DFT results

r²SCAN on r²SCAN+rVV10 geometries gives a free-standing (111) slab of polar orthorhombic (Pca21) Hf0.5Zr0.5O2 with 6 cation layers (polar axis c, Hf and Zr in alternate planes, with 1 × (OH⁻ added on the positive face and H⁺ added on the negative face), doped with 2 La for Hf and 1 O vacancy per 45 Å² cell, dopants in the outermost cation layer at the polarization's negative face) (remark: the same calculation in r2SCAN+rVV10 missed its lab check; the doped film is only metastable with the dopants in the middle) an E_seg vs. slab center (negative favors segregation) of -1.052 eV per La.